First-principles data

With DFT (r2SCAN), we obtain for LuCuSe<sub>2</sub> (P2/m) a magnetic moment per atom of 0.0 μB per atom.